| formula | symmetry | method | remark | formation enthalpy [eV atom⁻¹] |
|---|---|---|---|---|
| NiPtSi₂ | Pmn2₁, orthorhombic | WC | - | -0.6 |
| Si6SnGe5 | P31m | DFT (PBE) | doubtful: it includes the strain energy of another functional's geometry | 0.1 |
| Sr2HfZrS4O2 | C2/m | DFT (PBE) | doubtful: it includes the strain energy of another functional's geometry | -2.3 |
| La2Sn | P63/mmc | optB88-vdW | doubtful: it includes the strain energy of another functional's geometry | -0.6 |